Computed values

C6 Li1 (P6/mmm) (wavelength: 633, thickness: 10) was studied in DFT-r2SCAN, where its contrast of the reflectance between polarisations at 633 nm equals 95 points.
Ge1 Pd8 (I4/mmm) was studied in DFT-r2SCAN, where its density equals 11.51 g/cm³, its energy above competing phases equals 42 meV/atom, its cohesive energy equals 4.24 eV/atom and its states at Fermi level equals 1.16 per eV per atom.
Within DFT-r2SCAN, Cr5 Se8 Zn1 (001) (C2/m) is found to have a surface energy of 0.39 J/m2.
Within DFT-r2SCAN, Cu3Au-type Mg3In is found to have a volume of 22.1 Å³/atom.
Within r2SCAN, with a core hole, Ir2 O1 Sc6 (P2_1/c) is found to have a mean Sc 2p3/2 binding energy with a core hole of 398.71 eV and a range of the Sc 2p3/2 binding energies over the sites of 0.15 eV.
Within r2SCAN+rVV10, stannite Cu2BeSnS4 is found to have a net magnetic moment of 0.00 μB/atom.
Hf1 Zn3 (Cmcm) (spin-restricted) was studied in r2SCAN+rVV10, where its volume equals 15.5 Å³/atom.
Sc6C2O3 (C2/m) was studied in DFT-r2SCAN, where its density equals 4.01 g/cm³, its energy above competing phases equals 2 meV/atom, its cohesive energy equals 6.53 eV/atom and its states at Fermi level equals 0.30 per eV per atom.
Hf2MoSi2 (P4/mbm) was studied in the bands' velocities (r2SCAN, with PBEsol's spin-orbit correction), where its plasma energy in r2SCAN, with any correction for spin-orbit coupling equals 2.33 eV.
Within r2SCAN+rVV10, Er2GaSe (Cmcm) (remark: without scattering by electrons; metallic, and in good metals electrons carry most of the heat; the lattice part leaves out scattering by electrons, so may be too high) is found to have a lattice thermal conductivity along a at 300 K by the Boltzmann equation in r2SCAN of 10.08 W/(m K), a lattice thermal conductivity along b at 300 K by the Boltzmann equation in r2SCAN of 6.14 W/(m K), a lattice thermal conductivity along c at 300 K by the Boltzmann equation in r2SCAN of 10.32 W/(m K), a mean lattice thermal conductivity with one isotope of each element at 300 K by the Boltzmann equation in r2SCAN of 8.97 W/(m K) and a lattice thermal conductivity in its best direction at 300 K by the Boltzmann equation in r2SCAN of 10.32 W/(m K).
Ba1 Cu1 La1 O5 Sm1 (Cmmm) was studied in r2SCAN+U, where its formation energy equals -2.97 eV/atom.
La1 Nb1 O6 Te1 (P-1) was studied in DFT-HSE06, where its net magnetic moment equals 0.00 μB/atom.